Calculated properties

chalcopyrite ZnGeAs2 (I-42d)
functional: ensemble Monte Carlo (on r2SCAN's valleys corrected by HSE06)
average electron velocity over the first 50 nm at 100 kV/cm: 3.79 10⁷ cm/s
electron drift velocity at 100 kV/cm: 0.57 10⁷ cm/s